Simulation summary

Task: estimate the DFT-r2SCAN result for the Fe5Ir (201) surface (Cmmm).
Answer: surface energy 2.6 J m⁻²

Task: estimate the DFT-HSE06 result for Mg4TeSe2S (P-4m2).
Answer: atomic volume 27 A^3/atom

Task: estimate the r2SCAN+rVV10 result for AgIn2SbTe2 (Cm) (no spin).
Answer: mass density 5.82 g/cc and E_coh per atom 2.98 eV atom⁻¹

Task: estimate the DFT-r2SCAN result for the Zr4Zn3 (20-21) surface (P6/mmm).
Answer: vacuum work function 3.6 eV